{"formula": "TaCoCa₂O₆", "sg": "C2/m, no. 12", "case": "spin-restricted", "xc": "r2SCAN+U", "formation energy [eV per atom]": -2.85}